Calculated properties

| formula | space group | theory | ΔE_f [eV atom⁻¹] |
|---|---|---|---|
| monoclinic ordered CdS₀.₂₅Se₀.₂₅Te₀.₅ | P2/m | PBE | -0.36 |
| Fe2Pt3AuNi2 | Pmm2 | PBEsol | -0.08 |